First-principles data

Task: estimate the r²SCAN result for decohesion at a (111) layer of nickel atoms substituting for rhodium in Rh (space group Fm-3m, no. 225) (nickel sheet concentration 4.0/nm², equivalent to 1 in every 4 primitive planar cells, neutral supercell, split at an interlayer distance of 2.19 Å) (remark: not checked against measurements; r2SCAN probably overstates the clean faces' magnetism).
Answer: Griffith work of fracture after relaxation (both fracture surfaces together) 4.45 J/m2

Q: What does r²SCAN+rVV10 on r²SCAN geometries give for cleavage along the (010) plane of Si2N2O (space group Cmc21, no. 36) (sinoite-type, c < b < a setting, cleaved across a 1.37 Å interplanar gap, both faces N-terminated) (remark: not checked against measurements)?
A: The relaxed work of separation W_sep in the 1×1 surface cell (both surfaces combined) is 4.85 J/m2, the rigid W_sep (both faces together, unrelaxed) is 6.54 J/m2 and the maximum traction under rigid separation (estimated at the r2SCAN peak-traction opening) is 51.4 GPa.

Q: What does r²SCAN+rVV10 on r²SCAN geometries give for cleavage along the (10-11) plane of LiTaO3 (space group R3c, no. 161) (LiNbO3-type, corrugated cut, interdigitation depth 0.60 Å, O outermost on each side) (remark: not checked against measurements; may depend on the slab's thickness; the slab may have begun to change phase, so it may depend on the thickness)?
A: The relaxed work of separation W_sep in the 1×1 surface cell (both surfaces combined) is 3.54 J/m2.

Q: What does PBEsol on rescaled r²SCAN geometries give for decohesion at a (100) layer of iridium atoms substituting for copper in Cu (space group Fm-3m, no. 225) (iridium sheet concentration 3.92/nm², equivalent to 1 in every 4 primitive planar cells, neutral supercell, split at an interlayer distance of 1.79 Å) (remark: not checked against measurements)?
A: The Griffith work of fracture after relaxation (both fracture surfaces together) is 4.05 J/m2.